Compound	Symmetry	Method	Remark	E_f [eV atom⁻¹]
SnNbTiS₆	P-31c	r²SCAN+D3(BJ)	-	-1.06
C₂₈H₂₆Sn₂	P-1	rVV10	-	0.01
Sn₂SBr₂	R-3m	LDA	doubtful: it includes the strain energy of another functional's geometry	-0.79
VLa₃Sb₅	P6₃/mcm	r2SCAN	doubtful: it includes the strain energy of another functional's geometry	-1.02
Sn₃In₃Au₄Sb₂	R3m	MS1	doubtful: it includes the strain energy of another functional's geometry	-0.21
PbGa₂Ir₄Sr₄Ge	I4mm	LDA	doubtful: it includes the strain energy of another functional's geometry	-0.44
GeH₃Br	Cmc2₁	PBEsol+D3(BJ)	-	-0.29
In₂Ti₆N	P-3m1	HSE06	-	-0.60
Sn₉C₇	P3m1	rev-vdW-DF2	-	0.99
GaSeF	C2/m	HSE06+D3(BJ)	doubtful: it includes the strain energy of another functional's geometry	-1.50
Ba2InSbO6	P4/mmm	PBEsol	-	-2.22
PtNi₃Y₄	P4/mmm	HSE06	doubtful: it includes the strain energy of another functional's geometry	-0.63
Pt₂NbW	Cmmm	HSE06	doubtful: it includes the strain energy of another functional's geometry	-0.49
Al₆GaN₄As₃	R3m	vdW-DF-C09	doubtful: it includes the strain energy of another functional's geometry	-0.67
Sn₃AuSr	I4mm	PBEsol	-	-0.47
Ag₃RuSc₄	P4/mmm	revTPSS	-	-0.35
CoPt2Cu3	Pmmm	PBEsol	-	-0.07
Ag₃KRb₂Sb₂	R-3m	PBEsol+D3	doubtful: it includes the strain energy of another functional's geometry	-0.24
Li2SiSO6	R3	r2SCAN	-	-1.96
SnCr₇	Pm-3	LDA	-	0.20
Al₄Mn₂Sc	I4/mmm	MACE-MPA-0 (machine-learned potential)	-	-0.34
Pd₃ScIn₂	P4/mmm	PET-OMat-S (machine-learned potential)	-	-0.67
MgHgSn2As4	I-4	GAM	-	-0.01
wurtzite-stannite HgCu₂GeS₄	Pmn2₁	WC	doubtful: it includes the strain energy of another functional's geometry	-0.40
Zn₄PdPt₅	P4/mmm	RPA@PBEsol	doubtful: it includes the strain energy of another functional's geometry	-0.50
AlGaZn₂	Pmma	PBEsol	-	0.02
TlScAg₂S₄	I-4	PET-OMat-S (machine-learned potential)	-	-0.63
C₂₆H₁₀N₄Te₄	P-1	r²SCAN+D3(BJ)	-	0.24
CuCaAs	I4₁md	PBEsol	-	-0.77
CoNi2Si3	P4/mmm	PBEsol	-	-0.44
SnGeTe₃	P-31m	MS2	doubtful: it includes the strain energy of another functional's geometry	-0.13
Cs₂Sb₂TeSe₃	P1	HSE06	-	-0.74